First-principles data

compound, case, theory, remark, segregation energy from a substitutional site in bulk CuAl2 (negative if bound) [eV]
Ti substituting for Cu at the (112)[1-10] symmetric tilt grain boundary in θ-CuAl2, "substituting for Cu 0.2 Å from the boundary plane, one solute atom per 0.83 nm²", r²SCAN, not checked against measurements, -0.76